First-principles data

formula & space group & method & volume [Å³ per atom] \\
\hline
Ag$_{3}$GaSc$_{4}$ & Im$\bar{3}$m, cubic & r2SCAN meta-GGA & 20 \\
In5Se8 & F-43m & r2SCAN meta-GGA & 27 \\